DFT results

HSE06@PBE predicts that SnSi7 in I-42m has a calculated band gap of 0.99 eV.